SevenNet-0 (machine-learned potential) gives the (10-10) surface of SrPd2In (space group R-3m) (8.0 Å film) a surface energy γ of 0.77 J m-2.
HSE06 gives gold on the zinc site (AuZn) in Ca-Zn-Ga compound CaZn2Ga3 (space group #191) (1/12 substitution) a DOS within ~0.4 eV of EF of 0.292 states/eV per atom.